[r²SCAN+rVV10] porous OSG low-k dielectric (SiCOH) with Si:CH3 = 3:2 (represented by Si27C18O45H54), reaction Si-O + HF → Si-F + H-O of one molecule with one Si-O bond, product structure, for one Si–O bond (1.62 Å, Si–O–Si angle 136°) chosen for a low-lying TS, with 3 O and 1 C around the attacked Si and 2 Si around the leaving O (remark: the glass is a bond-switching model): d(Si–O) between the attacked and leaving atoms = 3.39 Å, Si···F separation of the attacked centre and the guest molecule's F = 1.60 Å, r(F_mol···H_transferred) = 2.59 Å, interatomic distance between the departing O and the migrating H = 0.97 Å
[r²SCAN+rVV10] phosphorus-doped oxide (PSG) with 1 P per 8 Si (Si32P4O74 cell), reaction Si-O + H2 → Si-H + H-O of one molecule with one Si-O bond, single typical site, bond length 1.63 Å, target Si coordination: 4 O, leaving O coordination: 2 Si, bond angle at O: 130°, evaluated for the reaction product (remark: the glass is a bond-switching model): d(Si–O) between the attacked and leaving atoms = 3.34 Å, Si(attacked)–H(attacking, from the molecule) distance = 1.45 Å, r(attacking H···transferred H) = 2.41 Å, interatomic distance between the departing O and the migrating H = 0.96 Å